Fe3PtPdNi7 [Pmm2] by PET-OMat-S (machine-learned potential) => average volume per atom 11.9 Å3/atom
SnNb3S6 [#182] by DFT-PBEsol => average volume per atom 20.6 Å3/atom